According to AM05, Ti4MnAu3 [P4/mmm] (remark: doubtful) has an E_form of -0.40 eV per atom.
According to MACE-MPA-0 (machine-learned potential), Pd4Cd3Ag2 [Immm] has an E_form of -0.25 eV per atom.
According to HSE, V16ON [Cmmm] has an E_form of -0.48 eV per atom.
According to MACE-MPA-0 (machine-learned potential), Cr6FeCoB4 [Amm2] has an E_form of -0.31 eV per atom.